DFT results

LiICl2 [No. 166]
functional: PBE+D4
atomic volume: 31.5 A^3/atom